First-principles data

Within LDA, Hf$_2$SSe$_3$ (space group P$\bar{3}$m1, trigonal) (12% unlike-species pairs, P$\bar{3}$m1 ordering) (remark: doubtful: it includes the strain energy of another functional's geometry) is found to have a relative energy taking the P$\bar{3}$m1 atomic ordering with 25% unlike-species pairs as zero of -0.348 meV per atom.